Simulation summary

Compound	Symmetry	System	Method	Remark	Result
indium zinc oxide (amorphous, 5 In per 1 Zn)	-	O atom (of a hydroxyl; neighbours Zn at 2.04 Å (which has 4 O), In at 2.20 Å (6 O), Zn at 2.25 Å (4 O); H at 0.965 Å; 0.97 Å from the defect) at interstitial H (charge +1; as a hydroxyl; nearest metals Zn at 2.6 Å, In at 2.7 Å, Zn at 2.8 Å, In at 2.9 Å and In at 3.2 Å), broadened by 1 eV, energy scale aligned to the experimental peak of ZnO	LAK with a full core hole on r2SCAN geometries	not checked against measurements; a learned potential made the glass	peak absorption cross section at the oxygen K edge (1st peak out of 3) 1.43 Mb; absolute height of the 2nd of 3 peaks in the oxygen K-edge absorption spectrum 0.83 Mb; σ_peak (O K-edge XAS, peak 3 of 3) 0.44 Mb
zinc-blende CdTe	F-43m	Li on Cd's site, with the pure elements as reservoirs	HSE06	not checked against measurements	E_form (EF at midgap) -0.39 eV; most stable charge state with the Fermi level at midgap -1 e; formation energy at the VBM for charge state -1 0.39 eV
a 4-atom In cluster on bare β-Si3N4(0001)	-	unreacted with the surface	PBEsol	the same calculation in r2SCAN+rVV10 missed its lab check; the surface is metastable, as it has a lower form	flat-lying to heaped or upright conversion energy 0.69 eV
non-crystalline Ga2O3	-	Ga atom (bonded to 4 O; 3.27 Å from the defect) at an O vacancy holding one H (charge -1; as H on metal; the missing O was bonded to 3 Ga; nearest metals Ga at 1.6 Å, Ga at 1.9 Å, Ga at 2.1 Å, Ga at 3.2 Å and Ga at 3.4 Å)	r2SCAN	not checked against measurements; a learned potential made the glass; metals trap two of the electrons; without the cell's charged background, about 0.2 eV higher per unit of positive charge; with the core hole its sign may differ	initial-state Ga 1s binding energy relative to the average for gallium in the defect-free film 0.38 eV; Ga 1s binding energy shift in the initial-state approximation, relative to the same atom without the defect -0.05 eV
α-cristobalite SiO2(101) with 4.9 single silanols per nm²	-	C atom (in a molecule with no bond to the surface; bonded to O and 2 C; one of 4 alike) of intact adsorbed Pd(acac)2, coverage 0.61 per nm²	r2SCAN ΔSCF on r2SCAN+rVV10 geometries	its lab check passed, but had no case like this	C 1s binding energy (referenced to the vacuum level of the adsorbate-free surface, calibrated to one measured line) 292.65 eV
one Se atom on free-standing monolayer h-BN with a single B vacancy whose 3 rim atoms are replaced by O	-	-	HSE06-D3(BJ) on r2SCAN+rVV10 geometries	r2SCAN+rVV10 missed the one such barrier measured; bonds of the sheet break open; partly strain, at r2SCAN+rVV10's lattice constant	transition-state energy ETS for penetration (isolated-atom reference) 3.13 eV; TS energy for passing through the layer relative to the pristine-layer adatom 3.61 eV
exchange reaction HfH2Cl2(g) + AlH3(g) → HfH3Cl(g) + AlH2Cl(g)	-	-	CCSD(T)//ωB97X-D3(BJ)	not checked against measurements	298 K reaction enthalpy 58.6 kJ/mol
gaseous As(iPr)Cl2	-	name: dichloro(isopropyl)arsine	G0W0@ωB97X-D3(BJ)//ωB97X-D3(BJ)	-	binding energy of occupied level 7 counted down from the HOMO, degenerate levels counted once 13.9 eV; binding energy of occupied level 8 counted down from the HOMO, degenerate levels counted once 14.2 eV; binding energy of occupied level 9 counted down from the HOMO, degenerate levels counted once 14.8 eV; binding energy of occupied level 10 counted down from the HOMO, degenerate levels counted once 15.5 eV; binding energy of occupied level 11 counted down from the HOMO, degenerate levels counted once 16.1 eV; binding energy of occupied level 12 counted down from the HOMO, degenerate levels counted once 18.5 eV
the reaction CCHCHC* → CHCHC* + C* on Si-terminated hexagonal MoSi2(10-11)	-	-	RPBE//rev-vdW-DF2	not checked against measurements	reaction energy for separately adsorbed reactants and products -0.12 eV
amorphous 2:1:3 indium-gallium-zinc oxide	-	Zn atom (bonded to 4 O; 3.61 Å from the defect) at interstitial H (charge -1; as H on metal; nearest metals Ga at 1.6 Å, Zn at 1.9 Å, Zn at 3.1 Å, In at 3.2 Å and In at 3.3 Å)	LAK on r2SCAN geometries	such values missed their lab check; a learned potential made the glass; usually not the lowest form at this charge; includes a lasting rearrangement of the glass	nuclear quadrupole coupling constant C_Q of ⁶⁷Zn 18.7 MHz
H2O* → OH* + H* on Ir(111) precovered with 1.9 hfac nm⁻²	-	1.61 nm² cell, hfac: hexafluoroacetylacetonate	harmonic transition-state theory on RPBE//rev-vdW-DF2	the layer rearranges into a higher form than its reference, and a lower one may exist	log10(k_rev/s⁻¹) at 300 °C, per site at unit coverages 8.4
pristine Rh(111)	-	band of the C-H stretch of CH3 bonded to two Rh (the higher in wavenumber of 2 such; one mode per cell) at the reacting site before the step Me* + H* → CH4 (earlier: CH4 dissociates at a bond to H), cell covering 1.0 square nanometres	rev-vdW-DF2	such values missed their lab check in r2SCAN+rVV10	harmonic frequency 2921 cm-1